1. low-density amorphous structure of InGaZnO4 at 4.75 grams per cubic centimetre, O atom (bonded to 2 Ga and 2 Zn; to 1 Ga and 2 Zn without the defect; 2.94 Å from the defect) at an O vacancy holding two H (charge 0; as two H on metals; the missing O was bonded to 2 In and 1 Ga; nearest metals Ga at 1.7 Å, In at 2.0 Å, In at 2.4 Å, Ga at 3.3 Å and Zn at 3.8 Å): LAK on r2SCAN geometries (remark: such values missed their lab check; a learned potential made the glass; the sign means little, as η is near 1) C_Q (e²qQ/h) of ¹⁷O -2.83 MHz